1. Hf6O35Sr24Te (space group P1), gap: HSE06, wavelength: 589, thickness: 500: an independent-particle absorption spectrum (r2SCAN, shifted to HSE06's gap) calculated height of the onset of absorption above the band gap 0.29 eV, refractive index at 589 nm 1.97, birefringence at 589 nm 0.047
2. BaCuScS3 (space group Cmcm), gap: HSE06, wavelength: 589, thickness: 500: an independent-particle absorption spectrum (r2SCAN, shifted to HSE06's gap) calculated height of the onset of absorption above the band gap 0.69 eV, refractive index at 589 nm 2.77, birefringence at 589 nm 0.188
3. Cl2FN3Sr6 (space group P-3m1), gap: HSE06, wavelength: 589, thickness: 500: an independent-particle absorption spectrum (r2SCAN, shifted to HSE06's gap) calculated height of the onset of absorption above the band gap 0.18 eV, refractive index at 589 nm 2.16, birefringence at 589 nm 0.003
4. orthorhombic antiperovskite Ca3GeO (space group Pnma), gap: HSE06, wavelength: 589, thickness: 500: an independent-particle absorption spectrum (r2SCAN+rVV10, shifted to HSE06's gap) calculated height of the onset of absorption above the band gap 0.02 eV, refractive index at 589 nm 3.37, birefringence at 589 nm 0.031